DFT results

| Crystal | System | Theory | Remark | Result |
|---|---|---|---|---|
| diffusion of Ru along the Σ11 (113)[1-10] symmetric tilt GB in fcc Rh | - | DFT (r2SCAN) | this method missed its lab check | activation energy including any defect formation (along [1-10]) 2.55 eV |
| diffusion of Al in the plane of the coincidence interface of Ir(111) with Si-terminated 3C-SiC(111) | domain-matched at 4:3 surface unit cells, 30° twist, SiC carrying strains of 1.9% and 1.9% | DFT (r2SCAN) | this method missed its lab check; an idealized interface | activation energy including any defect formation (along [-101]) 3.94 eV; activation energy including any defect formation (along [1-21]) 3.94 eV; activation energy in the easiest direction minus the bulk's -0.16 eV; activation energy in the easiest direction minus the bulk's, plus the segregation energy -0.46 eV |
| O diffusion along the Σ13 (510)[001] symmetric tilt grain boundary in fcc Cu | - | RPBE | the same calculation in r2SCAN missed its lab check | activation energy including any defect formation (along [001]) 0.31 eV; activation energy including any defect formation (along [1-50]) 1.20 eV; activation energy in the easiest direction minus the bulk's -0.16 eV; activation energy in the easiest direction minus the bulk's, plus the segregation energy -1.29 eV |
| phosphorus diffusion along the (20-21)[1-210] symmetric tilt grain boundary in hexagonal close-packed ruthenium | - | DFT-PBEsol | the same calculation in r2SCAN missed its lab check | activation energy including any defect formation (along [1-210]) 2.76 eV; activation energy including any defect formation (along [10-1-4]) 4.52 eV; activation energy in the easiest direction minus the bulk's -1.21 eV; activation energy in the easiest direction minus the bulk's, plus the segregation energy -2.53 eV |
| volume diffusion of Sb in fcc Ir | - | DFT (r2SCAN) | this method missed its lab check | activation energy including any defect formation 3.76 eV |
| lattice diffusion of N in W | - | DFT-PBEsol | the same calculation in r2SCAN missed its lab check | activation energy including any defect formation 0.76 eV |
| H diffusion along the coincidence interface of Mo(110) with bcc Ta(110) | 9:8 interface supercell, azimuthal rotation 19.5°, misfit strain of 1.1% and 1.1% taken up by Ta | DFT-PBEsol | the same calculation in r2SCAN missed its lab check; an idealized interface; the defect probably lies lower away from the interface; an atom of the conductor has entered the other material | activation energy including any defect formation (along [-111]) 0.30 eV; activation energy including any defect formation (along [1-12]) 0.30 eV; activation energy in the easiest direction minus the bulk's 0.14 eV; activation energy in the easiest direction minus the bulk's, plus the segregation energy -0.25 eV |
| Ge migration along the N-terminated Cu(111)/TiN(111) coincidence interface | domain-matched at 4:3 surface unit cells, 30° twist, TiN carrying strains of -2.4% and -2.4% | DFT-PBEsol | the same calculation in r2SCAN missed its lab check; an idealized interface | activation energy including any defect formation (along [-101]) 1.26 eV; activation energy including any defect formation (along [1-21]) 1.26 eV; activation energy in the easiest direction minus the bulk's -0.62 eV; activation energy in the easiest direction minus the bulk's, plus the segregation energy -0.59 eV |